At the DFT-r2SCAN level, neutral hydrogen in an interstitial position in Y₈GeAs₃Te₃ (R3̄m, no. 166) (supercell of 30 atoms) shows a D(E) averaged from about 0.4 eV below to about 0.4 eV above E_F of 0.391 states/eV per atom.